[AM05] HfSc2Pt2Ag3 in Amm2 (remark: doubtful: it includes the strain energy of another functional's geometry): mixing energy relative to Sc3Pt2Ag3 and Hf3Pt2Ag3 in the P-62m structure = -4.392 meV atom⁻¹